Calculated properties

r²SCAN+rVV10 run on Si(100)-(2×1), with one H on each dimer atom, etch step H(g) → H (on the site's own Si), with the surface's Ge-Si parted (the first reaction of H• near the Si-Si dimer bond of (*Ge)(*Si)(*SiH)SiH; Ge in place of one of the site's Si neighbours), 1.18 nm² cell finished: new Si–H bond length in the product = 1.50 Å
transition-state theory on optB88-vdW//r²SCAN+rVV10 (no better than guessing on published processes) run on bare Mo(110) versus 4H-SiC(0001), with one H on each top Si atom, initial uptake of MoO2Cl2 after the inhibitor (dimethylamino)trimethylsilane (100 Pa; a layer with a one-molecule gap in each cell wherever it stays), P_prec = 10 Pa (remark: r2SCAN+rVV10 missed its lab check on sticking probabilities; first steps on ideal surfaces, not a film's selectivity; the limits are for a further step that takes 1 s or no time; this approach missed its lab check on selectivity; uptake on Mo(110) may be too high) finished: lower limit of log10 of the uptake rate on Mo(110) over that on H-terminated SiC (400 °C) = 11.0, lower limit of log10 of the uptake rate on Mo(110) over that on H-terminated SiC (550 °C) = 9.8, upper limit of log10 of the uptake rate on Mo(110) over that on H-terminated SiC (400 °C) = 12.5, upper limit of log10 of the uptake rate on Mo(110) over that on H-terminated SiC (550 °C) = 13.3